{"compound": "Mo(110) clean surface", "system": "reaction OMe* → O* + CH3* (ligand's decomposition on a metal; following MeOH → OMe* + H), in-plane supercell area 1.12 nm²", "method": "transition-state theory on rev-vdW-DF2//r2SCAN+rVV10", "remark": "a structure isn't fully relaxed", "base-10 logarithm of the barrier-crossing rate constant in s⁻¹ at 100 °C": -1.3, "base-10 logarithm of the barrier-crossing rate constant in s⁻¹ at 200 °C": 1.9, "base-10 logarithm of the barrier-crossing rate constant in s⁻¹ at 300 °C": 3.9, "base-10 logarithm of the barrier-crossing rate constant in s⁻¹ at 400 °C": 5.4}
{"compound": "IGZO (InGaZnO₄)", "space_group": "No. 10", "system": "complex of the H interstitial and antisite Zn on the Ga sublattice (Hᵢ–Zn_{Ga}), Ga and Zn ordered in rows, charge +1, spin 1/2, about C1 symmetry, nucleus: Ga with 5 O at 1.85 to 2.14 Å, 1.94 Å from the atom with the most spin", "method": "PBEsol on HSE06 geometries", "CQ(⁶⁹Ga) [MHz]": 11.1, "spin-up minus spin-down electron count in the atom's Voronoi cell [electrons]": -0.004}
{"compound": "layer of adsorbed CH₃O on β-Mo₂N(001) with mixed Mo/N termination", "system": "slab cell with a surface area of 1.08 nm²", "method": "r2SCAN+rVV10//rev-vdW-DF2", "remark": "not checked against measurements", "average formation energy per adsorbate at a coverage of 0.9 nm⁻², relative to gas-phase CH₄, H₂O and H₂ [eV]": -0.09, "average formation energy per adsorbate at a coverage of 2.8 nm⁻², relative to gas-phase CH₄, H₂O and H₂ [eV]": -0.05, "average formation energy per adsorbate at a coverage of 4.6 nm⁻², relative to gas-phase CH₄, H₂O and H₂ [eV]": -0.06, "average formation energy per adsorbate at a coverage of 5.6 nm⁻², relative to gas-phase CH₄, H₂O and H₂ [eV]": -0.07, "average formation energy per adsorbate at a coverage of 7.4 nm⁻², relative to gas-phase CH₄, H₂O and H₂ [eV]": -0.08, "average formation energy per adsorbate at a coverage of 8.3 nm⁻², relative to gas-phase CH₄, H₂O and H₂ [eV]": -0.04}
{"compound": "the reaction HI* → H* + I* on Al-terminated θ-CuAl2(001) precovered with 13.7 O per nm²", "system": "1.46 nm² cell", "method": "harmonic transition-state theory on RPBE//rev-vdW-DF2", "remark": "the surface itself rearranges; the layer rearranges into a lower form than its reference; an adsorbed state may be short-lived; the layer has a lower arrangement that the search missed; the barrier may be far too high, as the path may not begin at the reactant's lowest pose; the saddle has no imaginary mode on a rigid slab; counts from the reactant's rearranged layer; the top may be too high, as its layer is in a higher form than the reactant's; may include a further rebuilding of the surface; the saddle is mainly another motion than the bond's breaking; the reactant is unbound in this method, so this means little", "log10 of the forward rate constant in s⁻¹ at 200 °C": -0.2, "log10 of the forward rate constant in s⁻¹ at 300 °C": 2.0, "log10 of the forward rate constant in s⁻¹ at 400 °C": 3.5}
{"compound": "CHNH adsorbed on Si-terminated ZrSi2(021) (axes c < a < b)", "method": "r2SCAN+rVV10//rev-vdW-DF2", "remark": "the same calculation in rev-vdW-DF2 missed its lab check", "E_form (ref. CH₄(g), NH₃(g), H₂(g)) [eV]": 1.14}
{"compound": "free pair of neutral beryllium and xenon atoms", "system": "lowest-energy state found, with respect to the isolated atoms", "method": "scalar-relativistic LDA", "remark": "not checked against measurements", "energy relative to the separated atoms at R = 0.125 Å [eV]": 9836.4, "energy relative to the separated atoms at R = 0.15 Å [eV]": 7186.9, "energy relative to the separated atoms at R = 0.2 Å [eV]": 4232.3, "energy relative to the separated atoms at R = 0.25 Å [eV]": 2662.6, "energy relative to the separated atoms at R = 0.3 Å [eV]": 1762.2, "energy relative to the separated atoms at R = 0.35 Å [eV]": 1226.3}
{"compound": "2H-MoSe2", "space_group": "P63/mmc", "system": "Na on Mo's site", "method": "r2SCAN+rVV10 with HSE06 band edges", "charge-state transition level (-/0) referenced to the VBM [eV]": 0.40, "charge-state transition level (-/0) under the CBM [eV]": 0.99, "charge-state transition level (2-/-) referenced to the VBM [eV]": 0.92, "charge-state transition level (2-/-) under the CBM [eV]": 0.47}
{"compound": "BaPtSb", "space_group": "P-6m2", "system": "r2SCAN structure", "method": "PBEsol + Boltzmann transport with a constant mean free path", "remark": "not checked against measurements; without dispersion, so weakly bound layers or chains may lie too far apart", "three-axis-averaged transverse orbital Δρ/ρ(0) at Bℓ = 100 T nm (ℓ the mean free path) [%]": 0.17, "three-axis-averaged transverse orbital Δρ/ρ(0) at Bℓ = 1000 T nm (ℓ the mean free path) [%]": 9.2, "orbital Δρ∥/ρ0 averaged over three axes at Bℓ = 100 T·nm [%]": 0.068, "orbital Δρ∥/ρ0 averaged over three axes at Bℓ = 1000 T·nm [%]": 2.2}